Calculated properties

SnSeS, isolated sheet, under an in-plane biaxial strain of +0.75%
functional: HSE06@PBE
electron affinity (EA): 5.01 eV

monoclinic Na₂AgBi₃S₆ (space group C2/m, #12), -1% isotropic strain within the (001) plane
functional: DFT (r2SCAN)
me*: 0.26 mₑ

hafnium diselenide (HfSe₂), isolated sheet
functional: r²SCAN+rVV10
remark: doubtful: it includes the strain energy of another functional's geometry
enthalpy of formation: -1.48 eV atom⁻¹

rhombohedral In₃GaSe₂S₂ (space group R3m, #160), +2% isotropic strain within the (0001) plane
functional: PBE+D3(BJ)
strain energy per atom: 5.238 meV atom⁻¹
avg. in-plane stress (+ = tension): 1.582 GPa

Li16Nb2N8O (space group R-3), -0.8% biaxial strain in the (0001) plane
functional: PET-OMat-S (machine-learned potential)
average volume per atom: 9.7 A^3/atom

SnPtS₄, isolated sheet
functional: DFT (r2SCAN)
calculated band-gap energy: 1.48 eV

TaW2 (space group Fmmm)
functional: PET-MAD-S 1.6 (machine-learned potential)
average volume per atom: 16.5 A^3/atom

SnGe3Se4 (space group Cm)
functional: PET-OMAD-S (machine-learned potential)
lowest zone-center optical phonon frequency (negative if imaginary): 58.21 1/cm

GeSiC2 (space group P-4m2), -0.75% biaxial strain in the (001) plane
functional: GLLB-SC
me*: 0.31 mₑ

MoReTe₄, isolated sheet
functional: DFT (PBEsol)
unit-cell parameter a: 3.348 Å
b: 6.167 Å
mean nearest-neighbour (NN) spacing: 2.677 Å
separation of the outermost nuclei along the surface normal: 4.023 Å

ilmenite-type zinc metatitanate (space group R3̄, #148)
functional: DFT (PBEsol)
remark: without LO-TO splitting
ω_max(Γ): 687 1/cm

rhombohedral HfAlC₂ (space group R3̄m, #166), +1% isotropic strain within the (0001) plane
functional: DFT (PBE)
average volume per atom: 11.5 A^3/atom